First-principles data

Formula; Method; Remark; Result
monolayer WSe2 on Ti(0001); r2SCAN+rVV10 with HSE06 band edges; this method failed a lab check: a barrier's change between two contacts, against spectra; "electron injection barrier 0.747 eV; hole injection barrier 1.00 eV"
ML platinum diselenide contacted by ruthenium (11-20); r2SCAN+rVV10 with HSE06 band edges; "the sheet didn't stay whole; this method failed a lab check: a barrier's change between two contacts, against spectra"; "electron injection barrier 1.67 eV; hole injection barrier 0.0681 eV"
platinum (110) contact to ruthenium diantimonide (110), fit 2; r2SCAN+rVV10 with HSE06 band edges; this method failed a lab check: a barrier's change between two metals on one substrate; "electron injection barrier 0.00985 eV; hole injection barrier 0.512 eV"
NbRu (110) contact to copper germanium selenide (010); r2SCAN+rVV10 with HSE06 band edges; this method failed a lab check: a barrier's change between two metals on one substrate; "electron injection barrier -0.100 eV; hole injection barrier 0.583 eV"
Ru2Si (001) contact to ilmenite-type calcium stannate (10-14); r2SCAN+rVV10 with HSE06 band edges; this method failed a lab check: a barrier's change between two metals on one substrate; "electron injection barrier 0.746 eV; hole injection barrier 4.06 eV"
Zr2InN (0001) contact to Ba4Sb2O (001); r2SCAN+rVV10 with HSE06 band edges; this method failed a lab check: a barrier's change between two metals on one substrate; "electron injection barrier -0.231 eV; hole injection barrier 1.19 eV"
copper (100) contact to gadolinium titanate (100); r2SCAN+rVV10 with HSE06 band edges; "this method failed a lab check: a barrier's change between two metals on one substrate; 4f levels left out"; "electron injection barrier 1.37 eV; hole injection barrier 3.12 eV"
Ru2Si on Si(001); r2SCAN with HSE06 band edges; this method failed a lab check: a barrier's change on adding atoms; "electron injection barrier 0.690 eV; hole injection barrier 0.429 eV"
amorphous Zr0.7Si0.3O2 on 4H-SiC; r2SCAN with hybrid band edges; "a learned potential made the glass; this method failed a lab check: barrier for electrons"; conduction band offset (Zr0.7Si0.3O2 minus 4H-SiC) 0.883 eV
silicon (001)/niobium-germanium interface; r2SCAN with HSE06 band edges; -; "electron injection barrier 0.259 eV; hole injection barrier 0.860 eV"
rock salt-type calcium oxide (110)/gold (111) interface; r2SCAN+rVV10 with HSE06 band edges; -; electron injection barrier 2.79 eV
niobium disilicide (10-11) contact to Rb2PtS2 (011); r2SCAN+rVV10 with HSE06 band edges; this method failed a lab check: a barrier's change between two metals on one substrate; "electron injection barrier 1.40 eV; hole injection barrier 1.01 eV"
neodymium monosulfide (100) contact to tungsten diselenide (0001); r2SCAN+rVV10 with HSE06 band edges; "this method failed a lab check: a barrier's change between two metals on one substrate; 4f levels left out"; "electron injection barrier 0.360 eV; hole injection barrier 1.06 eV"
ML platinum ditelluride contacted by platinum (111); r2SCAN+rVV10 with HSE06 band edges; this method failed a lab check: a barrier's change between two contacts, against spectra; "electron injection barrier 0.994 eV; hole injection barrier -0.343 eV"
ML molybdenum ditelluride contacted by AuIn2 (111); r2SCAN+rVV10 with HSE06 band edges; this method failed a lab check: a barrier's change between two contacts, against spectra; "electron injection barrier 0.539 eV; hole injection barrier 0.837 eV"
Pm-3m ScAl3(110) on C2/m AlWO4(20-1); r2SCAN+rVV10 with HSE06 band edges; this method failed a lab check: a barrier's change between two metals on one substrate; "electron injection barrier 0.309 eV; hole injection barrier 2.02 eV"
actinium (100) contact to ruthenium diphosphide (101); r2SCAN+rVV10 with HSE06 band edges; this method failed a lab check: a barrier's change between two metals on one substrate; "electron injection barrier 0.423 eV; hole injection barrier 0.623 eV"
aluminum arsenide (001)/cobalt disilicide interface; r2SCAN with HSE06 band edges; "this method failed a lab check: a barrier's change between two contacts on one III–V crystal; this method failed a lab check: a barrier's change between two nitrides or other such compounds on Si or Ge"; "electron injection barrier 0.931 eV; hole injection barrier 1.06 eV"
monolayer WSe2 on Pt(110); r2SCAN+rVV10 with HSE06 band edges; this method failed a lab check: a barrier's change between two contacts, against spectra; "electron injection barrier 1.01 eV; hole injection barrier 0.739 eV"
C2/m CuAl(001) on Cmcm Sr3Sn2O7(100); r2SCAN+rVV10 with HSE06 band edges; this method failed a lab check: a barrier's change between two metals on one substrate; "electron injection barrier -0.0154 eV; hole injection barrier 4.15 eV"
silicon (110)/C49-TiSi2 interface; r2SCAN with HSE06 band edges; this method failed a lab check: a barrier's change on adding atoms; "electron injection barrier 0.428 eV; hole injection barrier 0.691 eV"
nickel monoaluminide (110) contact to Ag5SbS4 (010); r2SCAN+rVV10 with HSE06 band edges; this method failed a lab check: a barrier's change between two metals on one substrate; "electron injection barrier 0.854 eV; hole injection barrier 0.626 eV"
indium bismuthide (001) contact to Ca3PN (100); r2SCAN+rVV10 with HSE06 band edges; this method failed a lab check: a barrier's change between two metals on one substrate; "electron injection barrier 1.31 eV; hole injection barrier 0.313 eV"
AuZn (100) contact to Si2CN4 (100); r2SCAN+rVV10 with HSE06 band edges; this method failed a lab check: a barrier's change between two metals on one substrate; "electron injection barrier 3.10 eV; hole injection barrier 2.66 eV"